{"formula": "tetragonal BaLaCuO2(BO3)", "sg": "#100", "xc": "r2SCAN", "B/G": 1.95, "longitudinal sound velocity vL [km/s]": 5.68, "shear-wave speed cs [km/s]": 3.14, "average sound velocity [km/s]": 3.49, "characteristic Debye temperature Θ [K]": 443, "amorphous limit of the lattice thermal conductivity [W m⁻¹ K⁻¹]": 1.2}
{"formula": "monoclinic Rb3BaCe2S6", "sg": "#12", "xc": "r2SCAN+rVV10", "remark": "metallic, and in good metals electrons carry most of the heat", "B/G": 1.81, "longitudinal sound velocity vL [km/s]": 4.16, "shear-wave speed cs [km/s]": 2.35, "average sound velocity [km/s]": 2.61, "characteristic Debye temperature Θ [K]": 249, "amorphous limit of the lattice thermal conductivity [W m⁻¹ K⁻¹]": 0.51}
{"formula": "orthorhombic CaP3O9", "sg": "#20", "xc": "r2SCAN", "B/G": 2.09, "longitudinal sound velocity vL [km/s]": 5.67, "shear-wave speed cs [km/s]": 3.06, "average sound velocity [km/s]": 3.42, "characteristic Debye temperature Θ [K]": 429, "amorphous limit of the lattice thermal conductivity [W m⁻¹ K⁻¹]": 1.2}
{"formula": "orthorhombic SrCu2Al5", "sg": "#71", "xc": "r2SCAN", "remark": "metallic, and in good metals electrons carry most of the heat", "B/G": 1.31, "longitudinal sound velocity vL [km/s]": 6.39, "shear-wave speed cs [km/s]": 3.93, "average sound velocity [km/s]": 4.34, "characteristic Debye temperature Θ [K]": 494, "amorphous limit of the lattice thermal conductivity [W m⁻¹ K⁻¹]": 1.2}
{"formula": "tetragonal Ba2In3Ga4Sn", "sg": "#115", "xc": "r2SCAN", "remark": "metallic, and in good metals electrons carry most of the heat", "B/G": 1.96, "longitudinal sound velocity vL [km/s]": 3.49, "shear-wave speed cs [km/s]": 1.93, "average sound velocity [km/s]": 2.15, "characteristic Debye temperature Θ [K]": 214, "amorphous limit of the lattice thermal conductivity [W m⁻¹ K⁻¹]": 0.46}
{"formula": "monoclinic GaHCl2", "sg": "#15", "xc": "r2SCAN+rVV10", "B/G": 2.07, "longitudinal sound velocity vL [km/s]": 2.39, "shear-wave speed cs [km/s]": 1.30, "average sound velocity [km/s]": 1.45, "characteristic Debye temperature Θ [K]": 155, "amorphous limit of the lattice thermal conductivity [W m⁻¹ K⁻¹]": 0.36}
{"formula": "monoclinic Sr2Pd2Al3", "sg": "#12", "xc": "r2SCAN", "remark": "metallic, and in good metals electrons carry most of the heat", "B/G": 1.95, "longitudinal sound velocity vL [km/s]": 4.68, "shear-wave speed cs [km/s]": 2.58, "average sound velocity [km/s]": 2.88, "characteristic Debye temperature Θ [K]": 303, "amorphous limit of the lattice thermal conductivity [W m⁻¹ K⁻¹]": 0.69}
{"formula": "monoclinic MnSc2S4", "sg": "#12", "xc": "r2SCAN", "B/G": 1.82, "longitudinal sound velocity vL [km/s]": 5.98, "shear-wave speed cs [km/s]": 3.37, "average sound velocity [km/s]": 3.75, "characteristic Debye temperature Θ [K]": 410, "amorphous limit of the lattice thermal conductivity [W m⁻¹ K⁻¹]": 0.95}
{"formula": "wurtz-kesterite Li2ZnGeSe4", "xc": "r2SCAN", "B/G": 2.10, "longitudinal sound velocity vL [km/s]": 3.84, "shear-wave speed cs [km/s]": 2.07, "average sound velocity [km/s]": 2.31, "characteristic Debye temperature Θ [K]": 241, "amorphous limit of the lattice thermal conductivity [W m⁻¹ K⁻¹]": 0.54}
{"formula": "orthorhombic Gd2TeO6", "sg": "#19", "xc": "r2SCAN", "B/G": 2.21, "longitudinal sound velocity vL [km/s]": 5.50, "shear-wave speed cs [km/s]": 2.92, "average sound velocity [km/s]": 3.27, "characteristic Debye temperature Θ [K]": 407, "amorphous limit of the lattice thermal conductivity [W m⁻¹ K⁻¹]": 1.1}
{"formula": "rhombohedral Au3AsS3", "sg": "#161", "xc": "r2SCAN", "B/G": 3.11, "longitudinal sound velocity vL [km/s]": 2.48, "shear-wave speed cs [km/s]": 1.18, "average sound velocity [km/s]": 1.32, "characteristic Debye temperature Θ [K]": 140, "amorphous limit of the lattice thermal conductivity [W m⁻¹ K⁻¹]": 0.34}
{"formula": "cubic YNbFe4", "sg": "#216", "xc": "r2SCAN", "remark": "metallic, and in good metals electrons carry most of the heat", "B/G": 1.70, "longitudinal sound velocity vL [km/s]": 5.34, "shear-wave speed cs [km/s]": 3.06, "average sound velocity [km/s]": 3.40, "characteristic Debye temperature Θ [K]": 409, "amorphous limit of the lattice thermal conductivity [W m⁻¹ K⁻¹]": 1.0}
{"formula": "trigonal Y6MnGe2S14", "sg": "#143", "xc": "r2SCAN", "B/G": 2.12, "longitudinal sound velocity vL [km/s]": 5.10, "shear-wave speed cs [km/s]": 2.74, "average sound velocity [km/s]": 3.06, "characteristic Debye temperature Θ [K]": 329, "amorphous limit of the lattice thermal conductivity [W m⁻¹ K⁻¹]": 0.77}
{"formula": "SrCa3Ir", "sg": "C2/m", "xc": "r2SCAN", "remark": "metallic, and in good metals electrons carry most of the heat", "B/G": 1.64, "longitudinal sound velocity vL [km/s]": 3.62, "shear-wave speed cs [km/s]": 2.10, "average sound velocity [km/s]": 2.33, "characteristic Debye temperature Θ [K]": 211, "amorphous limit of the lattice thermal conductivity [W m⁻¹ K⁻¹]": 0.40}
{"formula": "orthorhombic NaHgPO4", "sg": "#63", "xc": "r2SCAN", "B/G": 2.14, "longitudinal sound velocity vL [km/s]": 4.58, "shear-wave speed cs [km/s]": 2.46, "average sound velocity [km/s]": 2.75, "characteristic Debye temperature Θ [K]": 350, "amorphous limit of the lattice thermal conductivity [W m⁻¹ K⁻¹]": 0.97}
{"formula": "orthorhombic GeSe2", "sg": "#43", "xc": "r2SCAN+rVV10", "B/G": 1.64, "longitudinal sound velocity vL [km/s]": 2.94, "shear-wave speed cs [km/s]": 1.70, "average sound velocity [km/s]": 1.89, "characteristic Debye temperature Θ [K]": 183, "amorphous limit of the lattice thermal conductivity [W m⁻¹ K⁻¹]": 0.37}